Computed values

Q: What does r2SCAN meta-GGA give for HfTiB3 (Cmcm)?
A: The density of electronic states at εF is 0.35 per eV per atom.

Task: estimate the r2SCAN meta-GGA result for the 99Ru Mössbauer spectrum of intermetallic Nb6MnRu5 (Immm).
Answer: mean isomer shift δ with respect to metallic ruthenium 0.05 mm/s

Task: estimate the r2SCAN meta-GGA result for intermetallic SrMg2Rh (Cmcm).
Answer: elastic constant C11 75.4 GPa, elastic constant C12 25.5 GPa, elastic constant C13 39.9 GPa, elastic constant C22 56.0 GPa, elastic constant C23 21.8 GPa and elastic constant C33 71.9 GPa

Task: estimate the r2SCAN meta-GGA result for intermetallic Co8In (I4/mmm).
Answer: ε1 at 633 nm -13 and imaginary relative permittivity (2nk) at 633 nm 25

Task: estimate the r2SCAN meta-GGA result for intermetallic SrNi4Zn8 (I4/mmm).
Answer: mean Sr Bader volume 16.4 Å^3, mean Ni Bader volume 13.8 Å^3 and mean Zn Bader volume 14.2 Å^3

Q: What does r2SCAN meta-GGA give for YPt2B2 (C2/c)?
A: The B–B nearest-neighbor distance is 1.83 angstrom, the dNN(Pt–B) is 2.12 angstrom and the dNN(Y–B) is 2.83 angstrom.

Task: estimate the r2SCAN meta-GGA result for intermetallic CaNi5Ga2 (Immm).
Answer: reflectivity for light of wavelength 450 nm 56 %, reflectivity for light of wavelength 550 nm 62 %, reflectivity for light of wavelength 633 nm 65 % and reflectivity for light of wavelength 650 nm 65 %

Task: estimate the r²SCAN+rVV10 shifted to the HSE06 gap result for KAtBr4 (I4/mcm).
Answer: RI at 589 nm (polarization ⊥ c) 2.25 and refractive index nc at 589 nm 2.73

Q: What does r²SCAN+U give for Cr2ZrO7 (Pnnm)?
A: The density of electronic states at εF is 0.11 per eV per atom.

Q: What does HSE06 hybrid DFT give for Cs2RbGdF6 (cesium rubidium gadolinium fluoride) (Fm-3m)?
A: The computed lowest direct bandgap is 7.83 eV.

Task: estimate the r²SCAN+U shifted to the HSE06 gap result for Ca2MnPtO6 (C2/m).
Answer: zero-frequency electronic refractive index 2.80, high-frequency dielectric constant ε∞ 7.83, index of refraction at 589 nm 3.65, long-wavelength birefringence 0.128, Δn at 589 nm 0.568 and direct absorption onset at α = 1 μm⁻¹ 1.85 eV

Q: What does r²SCAN+rVV10 give for KTaSBr4 (C2)?
A: The hull distance is 24 meV per atom, the cohesive energy Ec is 3.92 eV atom⁻¹, the density is 4.56 g/cm^3 and the formation energy with SOC is -1.307 eV atom⁻¹.

Task: estimate the r2SCAN meta-GGA result for intermetallic Zr2RhPt (Amm2).
Answer: ⟨ε2^inter⟩ (800–2500 nm) 37

Task: estimate the r2SCAN meta-GGA result for Gd2Si2O7 (Pnma).
Answer: mean Gd Bader volume 14.5 Å^3, mean Si Bader volume 2.8 Å^3 and mean O Bader volume 15.8 Å^3

Q: What does r²SCAN+rVV10 shifted to the HSE06 gap give for Cs3CeSb2Te6 (C2/m)?
A: The refractive index along c* at a wavelength of 589 nm is 2.91, the refractive index at 589 nm in a direction 7° from the b axis is 3.34 and the n (λ = 589 nm, E at 7° to a) is 3.35.

Q: What does r2SCAN meta-GGA give for NaCrP2S6 (P2_1/c)?
A: The density-of-states mass of conduction electrons is 11 m0, the NC (300 K) is 8.8e+20 per cm³, the ΔE to next CB (same spin) is 0.00 eV, the hole eff. mass is 7.3 m0, the m*_DOS,h is 9.3 m0 and the hole effective density of states (Nv) at 300 K is 7.2e+20 per cm³.

Task: estimate the r²SCAN+rVV10 result for Pb5S2Br6 (C2/m).
Answer: density-of-states mass of conduction electrons 0.81 m0, NC (300 K) 1.8e+19 per cm³, energy separation to the next conduction band 0.56 eV, hole eff. mass 1.8 m0, m*_DOS,h 3.4 m0 and hole effective density of states (Nv) at 300 K 1.6e+20 per cm³

Q: What does r²SCAN+rVV10 give for MgPaBr6 (magnesium protactinium bromide) (C2/m)?
A: The heat of formation is -1.65 eV atom⁻¹.

Q: What does r²SCAN+rVV10 give for Ca2LaAgSe4 (P2/m)?
A: The heat of formation is -1.86 eV atom⁻¹.

Q: What does r2SCAN meta-GGA give for Fe2Co5Ge (iron cobalt germanide) (Pbam)?
A: The Fe 3d electron count per atom (filled states) is 6.7, the centroid of the occupied Fe 3d PDOS (EF = 0) is -3.25 eV, the Co 3d electron count per atom (filled states) is 7.8, the centroid of the occupied Co 3d PDOS (EF = 0) is -2.53 eV, the Ge 4s electron count per atom (filled states) is 1.5 and the centroid of the occupied Ge 4s PDOS (EF = 0) is -10.10 eV.

Task: estimate the r2SCAN meta-GGA result for intermetallic LaAg8Sn3 (P3m1).
Answer: reflectivity for light of wavelength 450 nm 69 %, reflectivity for light of wavelength 550 nm 70 %, reflectivity for light of wavelength 633 nm 74 % and reflectivity for light of wavelength 650 nm 74 %

Q: What does r2SCAN meta-GGA give for Sr4YTi3O12 (strontium yttrium titanium oxide) (Im-3m)?
A: The magnetization is 0.045 T and the degree of spin polarisation at the Fermi energy is -81 %.

Q: What does r2SCAN meta-GGA give for Y3Cu4In7 (C2/m)?
A: The mean Y Bader volume is 17.2 Å^3, the mean Cu Bader volume is 17.8 Å^3 and the mean In Bader volume is 24.5 Å^3.

Q: What does r2SCAN meta-GGA give for NiAuZn (Cm)?
A: The density of electronic states at εF is 0.30 per eV per atom.